FrAgSnCl4F2 in C2, no. 5 was studied in SOGGA (remark: doubtful: the cell and its end members may not have kept one structure), where its energy of mixing ΔE_mix (reference states: FrAgSnF6 and FrAgSnCl6, both in space group P312) equals -24.49 meV per atom.